r2SCAN on HSE06 geometries predicts that interstitial Co in Si (charge +1, spin 1, about Td symmetry, nucleus: Co with 10 Si at 2.42 to 2.74 Å, part of the defect and with the most spin) (remark: not checked against measurements) has a cobalt-59 electric quadrupole coupling constant eQV_zz/h of 0.00 MHz.
r2SCAN on r2SCAN+rVV10 geometries gives one CO2 molecule in Si₄O₅N₂ glass (at one cell's bottleneck, in a ring of 6 Si, 1 N and 5 O atoms, centred 1.97 Å from the nearest atom of the undisturbed glass, closest contact C to O 2.43 Å) (remark: not checked against measurements; a learned potential made the glass; for the intact gas, which may also react with the glass) an overall permeation barrier along the optimal minimum-energy path (MEP) through the glass, referenced to the isolated gas species of 1.81 eV and a diffusion activation energy E_D (maximum along the most favourable pathway through the glass, measured from the most stable site) of 1.99 eV.